DFT results

Formula  Symmetry  Functional  Volume [Å^3/atom]
Th6O6Te5Cl2  I4mm  r2SCAN+rVV10  21.8
CsMnSiO4  R-3m  r2SCAN+U  18.6
NbCoAs  Pnma  DFT (r2SCAN)  13.9
NaMn2FeO6  Cm  DFT-PBE  11.1